Computed values

Crystal	Case	Theory	Remark	Zr 3d5/2 binding energy (referenced to the vacuum level of the adsorbate-free surface, calibrated to one measured line) [eV]
hydroxyl-covered monoclinic ZrO$_{2}$($\bar{1}$11) with a bridging OH density of 4.5 × 10¹⁴ cm⁻²	surface Zr atom (bonded to 6 O, and to N of the adsorbate; 1.6 Å below the adsorbate-free surface's top heavy atom) beside intact adsorbed NF3, 0.75 nm⁻² coverage	HSE06 ΔSCF on r2SCAN+rVV10 geometries	its lab check passed, but had no case like this; its calibration, in a metal, may not carry over; at best metastable, as a reacted form is lower; less sure for a transition metal in a compound	185.88